Simulation summary

Compound & Space group & Case & Theory & Remark & Result \\
\hline
otherwise H-saturated Si(110) surface & - & band of the Si-Cl stretch of Cl bonded to Si (mixed with the motion of the slab's own bonds; one mode per cell) at the reacting site before the step Cl* + H* → HCl(g) (at two bonded surface atoms (Si-Cl and Si-H)), 1.3 nm² per periodic cell & rev-vdW-DF2 & - & band position (harmonic approximation) 488 1/cm \\
SiO$_{2}$(101) (α-cristobalite, 4.9 NH$_{2}$/nm²) & - & band of the symmetric N-H stretch of weakly hydrogen-bonded NH2 bonded to Si (the higher in wavenumber of 2 such; 2 modes per cell) at the reacting site before the step N-H* + Hf(NEtMe)4 → N-Hf(NEtMe)3* + HNEtMe, 1.6 nm² per periodic cell & r²SCAN+rVV10 & such values missed their lab check in r2SCAN+rVV10; one of several forms of this termination & harmonic band position averaged over modes with intensities as weights 3460 1/cm; harmonic wavenumber with deuterium substituted for hydrogen 2508 1/cm \\
monoclinic HfO2 & P21/c & S on O's site next to interstitial H, charge +3, at a 3-fold site of O, C1 symmetry, local vibrational mode: the 2nd highest of 2, a bend or wag of H across its bond to O & r2SCAN & - & harmonic wavenumber ν̃ 928 1/cm; harmonic frequency ω with an O atom 0.98 Å away from the defect's H labeled as ¹⁸O instead of ¹⁶O 926 1/cm \\
α-Al$_{2}$O$_{3}$ & - & C–C complex (C$_{O}$–C$_{O}$), charge -1, C1 symmetry, local vibrational mode: the 2nd highest of 2 & RPBE at r²SCAN's lattice & its lab check passed, but had no case like this; may lie within the host's longitudinal optical band & harmonic wavenumber ν̃ 916 1/cm \\
(0001) face of beta-Si$_{3}$N$_{4}$ carrying 6.0 NH$_{2}$ sites and 6.0 NH sites per nm² & - & band of the torsion of NH2 bonded to N (mixed with the skeletal bend at Mo bonded to four F and two N; one mode per cell) at the reacting site after the step N-MoF5* + N2H4 → N-MoF4(NHNH2)* + HF (earlier: MoF6 binds at N-H and loses F as HF; one surface proton had also moved), 1.5 nm² per periodic cell & rev-vdW-DF2 & such values missed their lab check in r2SCAN+rVV10; the product may have lower forms; less sure, as it couples to atoms that were held & band position (harmonic approximation) 291 1/cm \\